formula	symmetry	theory	bulk modulus [GPa]
GaIn2Zr	I4/mmm	HSE06 hybrid DFT	93